[vdW-DF2] acetic acid/Ti(0001) adsorption system with a clean substrate surface, coverage 0.84 per nm², intact (remark: at best metastable, as a reacted form is lower in r2SCAN+rVV10): shortest bond from adsorbate O to surface Ti = 2.08 Å
[r2SCAN+rVV10] W(CO)6 on clean TiN(100), coverage 0.86 per nm², intact: shortest bond from adsorbate O to surface Ti = 2.10 Å, shortest bond from adsorbate C to surface Ti = 2.13 Å, largest change in W-C bond length on adsorption = 0.182 Å, largest change in C-O bond length on adsorption = 0.096 Å
[r2SCAN+rVV10] CoCp(CO)2 adsorbed on bare anatase TiO2(101), coverage 0.86 per nm², intact: shortest bond from adsorbate O to surface Ti = 2.39 Å, largest change in Co-C bond length on adsorption = -0.043 Å, largest change in C-C bond length on adsorption = 0.036 Å, largest change in C-O bond length on adsorption = 0.015 Å
[r2SCAN+rVV10] tBuOH adsorbed on bare C54-TiSi2(001), coverage 0.64 per nm², intact (remark: the thin slab distorts; the surface is metastable, as it has a lower form): shortest bond from adsorbate O to surface Ti = 2.15 Å, largest change in C-O bond length on adsorption = 0.036 Å